Task: estimate the r2SCAN ΔSCF on r2SCAN+rVV10 geometries result for a surface N atom (bonded to 2 H and Si, and to In of the adsorbate; donating an H bond to N; 0.1 Å below the adsorbate-free surface's top heavy atom) beside intact adsorbed InMe3 on Si(100)-(2×1) with every dimer capped by one NH2 and one H, the NH2 groups aligned on one side of the row (coverage 0.85 × 10¹⁴ cm⁻²) (remark: its lab check passed, but had no case like this).
Answer: BE(N 1s) relative to E_vac of the surface prior to adsorption (single-line experimental calibration) 402.80 eV

Q: What does rev-vdW-DF2 give for c-[C(C(CH2)(CH3))CHCHC(CH3)CHCH]* → c-[C(C(CH2)2)CHCHC(CH3)CHCH]* + H* on Ru(10-15)?
A: The C–H distance in the transition state, breaking bond is 1.48 Å, the transition-state imaginary-mode wavenumber with immobile slab atoms, sign dropped is 767 1/cm, the q_Bader(ads) at the TS is -0.70 e and the ZPE correction to the forward barrier is -0.20 eV.

Q: What does r2SCAN ΔSCF on HSE06 geometries give for an O atom (bonded to 2 Si at 1.64 to 1.66 Å with an angle of 130°; 2.5 Å from the defect's centre; 0.9 Å into the amorphous SiO2 from the interface) at interstitial H (charge +1; 1.2 Å into the Si from the interface) in a stack of SiO2 on Si(110) (remark: atoms' shifts narrowly missed their lab check; one small model of the interface; includes a wider rearrangement of the stack)?
A: The O 1s core-level shift with respect to the mean binding energy in the interior of a-SiO2 without the defect is -0.07 eV.

Task: estimate the rev-vdW-DF2 result for the reaction SiClF2* → SiF2* + Cl* on Si-terminated CoSi2(111) (remark: this method missed its lab check).
Answer: ETS − EIS, with the adsorbed reactant as initial state 0.42 eV

Task: estimate the r2SCAN on HSE06 geometries result for As on N's site in wurtzite AlN (space group P63mc) (charge +3, spin 1/2, about C1 symmetry, nucleus: Al with 4 N at 1.86 to 1.91 Å, 4.97 Å from the atom with the most spin) (remark: the isotropic part lacks core polarization).
Answer: isotropic ²⁷Al HFCC 10.5 MHz and axial hyperfine coupling constant b of ²⁷Al with A∥ = a + 2b 2.19 MHz

Task: estimate the transition-state theory on HSE06-D3(BJ)//r2SCAN+rVV10 with a CCSD(T) cluster correction result for the etch step (*O)3SiF + CHF3(g) → (*O)2SiF2 + *OCHF2 (CHF3 breaking the Si-O back bond) on (101) surface of α-cristobalite SiO2 with 4.9 fluorine atoms per square nanometer (1.63 nm² surface cell) (remark: r2SCAN+rVV10 missed its lab check on barriers).
Answer: base-10 logarithm of the reaction rate in s⁻¹ per unoccupied site, starting from the gaseous reactant at 1 Torr and 25 °C -48.0, base-10 logarithm of the reaction rate in s⁻¹ per unoccupied site, starting from the gaseous reactant at 1 Torr and 250 °C -26.5, base-10 logarithm of the reaction rate in s⁻¹ per unoccupied site, starting from the gaseous reactant at 1 Torr and 600 °C -14.9, log base 10 of the per-second reaction rate constant of the adsorbed species at 25 °C -40.4 and log base 10 of the per-second reaction rate constant of the adsorbed species at 250 °C -18.0

Q: What does LAK on r2SCAN geometries give for an O atom (bonded to 3 Ga at 1.81 to 2.02 Å) in am-Ga2O3 (defect-free, melt-quenched sample 2) (remark: such values missed their lab check; a learned potential made the glass)?
A: The oxygen-17 quadrupolar coupling C_Q is 4.24 MHz.

Task: estimate the r2SCAN on HSE06 geometries result for Si-site Sb in disilicon dinitride oxide (Si2N2O) (space group #36) (charge 0, spin 1/2, about C1 symmetry, nucleus: Si with 1 O at 1.63 Å and 3 N at 1.69 to 1.72 Å, 3.07 Å from the atom with the most spin).
Answer: site spin magnetisation (Voronoi-cell integration) 0.004 electrons

Task: estimate the rev-vdW-DF2 result for adsorbed PF3 on the (111) surface of platinum (surface cell area 1.29 nm²).
Answer: electron work function at a surface coverage of 3.1 nm⁻² 5.37 eV, average net Bader charge on each adsorbate at 3.1 nm^-2 0.26 e, electron work function at a surface coverage of 3.9 nm⁻² 5.57 eV, average net Bader charge on each adsorbate at 3.9 nm^-2 0.23 e, electron work function at a surface coverage of 4.7 nm⁻² 6.01 eV and average net Bader charge on each adsorbate at 4.7 nm^-2 0.20 e

Q: What does ωB97M-V without VV10//ωB97X-D3(BJ) give for gaseous Sn(SiH3)2 (name: bis(silyl)tin)?
A: The μ_tot is 1.09 D.

Q: What does r2SCAN give for P_Ru substitutional defect at the coincidence-site interface of RuAl(110) and cubic (3C) SiC(111) with Si termination (ground-state solute site, one solute per 1.64 nm² of interface, lattice-matched at 13:20 surface cells with a 16.1° twist, SiC strained by 0.8% and -1.3%) (remark: an idealized interface, with no sites tried inside the SiC; the host has moments that may be an artifact)?
A: The r_min(P–Si) measured from the solute is 2.43 Å, the r_min(P–Ru) measured from the solute is 2.44 Å, the r_min(P–Al) measured from the solute is 2.45 Å, the QTAIM charge of the P solute is -1.42 e, the Hirshfeld-partitioned magnetic moment of solute P is 0.00 μB and the P solute Voronoi volume is 14.8 Å³.

Task: estimate the transition-state theory on rev-vdW-DF2//r2SCAN+rVV10 result for the reaction MoCl5 → MoCl4* + Cl* at a full inhibitor layer of acetic acid (bound by AcOH + OH* → C2H3O2* + H2O; 6.7 per nm²) on amorphous HfO2 with 6.7 OH per nm² (1.19 nm² cell, gas at 10 Pa) (remark: not checked against measurements; from a constrained structure, not a true saddle; one patch of a glass that a learned potential made; the final products' energy is unknown; with estimated vibrations).
Answer: log10 of the site-normalized net reaction rate in s⁻¹ at 250 °C, with competing channels neglected -39.5, log10 of the site-normalized net reaction rate in s⁻¹ at 400 °C, with competing channels neglected -31.2 and log10 of the site-normalized net reaction rate in s⁻¹ at 550 °C, with competing channels neglected -25.9

Q: What does HISS give for nitrogen incorporated in place of oxygen in an amorphous oxide of In, Ga and Zn in the atomic ratio 2:2:1 (host O site with Ga/In/Zn/In neighbours originally at 1.93/2.09/2.15/2.15 Å, EF at CB minimum, w.r.t. ½N2 and ½O2) (remark: a learned potential made the glass; not checked against measurements, and a related check on crystals missed; a single hole may be bound too weakly; one site in one model)?
A: The E_f (q = 0) is 5.03 eV.

Task: estimate the B3LYP-D4/C-PCM with no outer waters result for the dication [TiO(H3PO4)(H2O)4]²⁺ in water (distorted octahedral, singlet, ligand bound by 1 phosphoryl O, protonated at phosphoryl O ×3; ligand, in any protonation state: phosphate).
Answer: length of the O–H bond to the most positive H atom 0.976 Å, vibrational zero-point energy 399.5 kJ mol⁻¹ and Ti coordination number 6

Task: estimate the transition-state theory on r2SCAN-D4//PBE0-D3(BJ) result for the gas-phase reaction As(NMe2)3 → AsH(NMe2)2 + MeN=CH2 (remark: not checked against measurements).
Answer: log10[k∞(200 °C)/s⁻¹] -19.0, log10[k∞(300 °C)/s⁻¹] -13.3 and log10[k∞(400 °C)/s⁻¹] -9.2

Q: What does DD-PBE0 give for interstitial H in amorphous In-Ga-Zn oxide (In:Ga:Zn = 3:1:2) (168-atom sample no. 6, Fermi level at the conduction band minimum, against ½H2) (remark: a learned potential made the glass; not checked against measurements)?
A: The E_f at the most stable site (q = +1) is -0.76 eV and the lowest formation energy over sites at charge -1, considering only hydride configurations at -1 is 0.61 eV.

Task: estimate the r2SCAN+rVV10 result for the reaction Si-O + H2O → Si-OH + H-O of one molecule with one Si-O bond in organosilicate glass (SiCOH) with 25% of its bridges as Si-CH2-Si (Si32C16O48H32 model) (at one 1.62 Å bond picked for a low product, with the attacked Si bonded to 4 O, and the leaving O to 2 Si at an angle of 162° to the bond, at the transition state) (remark: the glass is a bond-switching model).
Answer: net Bader charge of the silicon atom under attack 3.26 e, q_Bader(leaving O) -1.55 e, Bader charge q of the O from the incoming molecule -1.38 e and Bader charge of the transferred hydrogen 0.66 e

Task: estimate the RPBE result for Au ad-cluster of 4 atoms on Co(0001) (lowest-energy structure found, unreacted with the surface) (remark: the same calculation in r2SCAN+rVV10 missed its lab check; a larger cell may hold a lower, longer shape).
Answer: Eb = [n E_adatom/slab − E_cluster/slab − (n − 1) E_slab]/n 0.02 eV, detachment energy of one atom to an isolated adatom 0.00 eV, formation energy per atom relative to the bulk metal -0.16 eV, cluster binding energy per atom with respect to atoms in vacuum (> 0 if bound) 2.61 eV and energy cost of dividing into two surface-bound clusters with 2 and 2 atoms 0.10 eV

Q: What does ωB97M-V//ωB97X-D3(BJ) give for the gas-phase dissociation RhCp(cod)⁺ → RhCp⁺ + cod (cod: 1,5-cyclooctadiene) (remark: not checked against measurements)?
A: The ΔE of dissociation at 0 K is 3.44 eV.

Q: What does B3LYP-D4/C-PCM give for the first transition state in the aqueous cleavage of the Si-C bond of Si(CH2SiH3)(OH)2-CH2SiH3 (a cluster model of SiC or SiCO) by HF (3 further explicit waters, etchant at 1 mol/L, dissociative path; at this point: Si-C breaks and H transfer)?
A: The r(Si–C_leaving) is 1.958 Å and the magnitude of the imaginary vibrational frequency is 884 1/cm.

Task: estimate the rev-vdW-DF2 result for the band of the O-H stretch of weakly hydrogen-bonded OH bonded to two Al (mixed with the O-H stretch of hydrogen-bonded OH bonded to two Al; one mode per cell) at the reacting site before the step O-H* + O-MoF5* → (O)2MoF4* + HF (earlier: MoF6 binds at O-H and loses F as HF) on hydroxylated α-Al2O3(0001), with 15.3 bridging OH per nm² (1.4 nm² cell) (remark: such values missed their lab check in r2SCAN+rVV10).
Answer: harmonic frequency 3660 1/cm

Q: What does r2SCAN+rVV10 give for an O atom (bonded to C; accepting an H bond from O) of gaseous trifluoroacetylacetone (enol) (Htfac) (in the isolated-molecule limit)?
A: The length of the O–C bond is 1.24 Å and the H···A distance as acceptor A in O–H···A is 1.55 Å.

Q: What does rev-vdW-DF2 give for the P_Ni defect 5.0 Å beneath the Ni/Si-terminated (010) surface of NiSi (axes chosen so that b < a < c)?
A: The h_P above the clean-surface top atomic plane is -4.90 Å, the P displacement from the ideal lattice site is 0.35 Å, the r(P–nearest Si) is 2.31 Å, the r(P–nearest Ni) is 2.52 Å, the q_Bader(P) is -1.04 e and the maximum displacement of the host atoms is 0.36 Å.

Task: estimate the ωB97M-V//ωB97X-D3(BJ) result for gaseous AsH2(SH) (name: (sulfanyl)arsine).
Answer: energy change of the cation on relaxation from the neutral geometry -0.55 eV